| Crystal | Space group | Case | Theory | Volume [Å³ per atom] |
|---|---|---|---|---|
| InGa5N6 | R3 | +1.6% biaxial strain in the (11-20) plane | GFN1-xTB (tight binding) | 13.8 |
| InMnO3 | P63cm, no. 185 | - | PBE+U | 12.1 |
| Al3As2Sb | P3m1, no. 156 | +0.5% biaxial strain in the (0001) plane | SevenNet-0+D3(BJ) (machine-learned potential) | 24.9 |
| Rb2Mn3HfF12 | R-3m | - | PBE+U | 18.9 |